Computed values

amorphous InGaZnO$_4$ generated with a cooling rate of 270 K/ps, O atom (of a hydroxyl; neighbours Ga at 1.93 Å (which has 4 O), Ga at 2.05 Å (5 O), In at 2.57 Å (5 O); H at 0.982 Å; 0.98 Å from the defect) at interstitial H (charge +1; as a hydroxyl; nearest metals Ga at 2.3 Å, Ga at 2.5 Å, In at 3.2 Å, Ga at 3.4 Å and In at 3.5 Å) / r²SCAN ΔSCF (remark: a learned potential made the glass; includes a lasting rearrangement of the glass; without the cell's charged background, about 0.2 eV higher per unit of positive charge) / O 1s binding energy relative to the average for oxygen in the defect-free film: 2.46 eV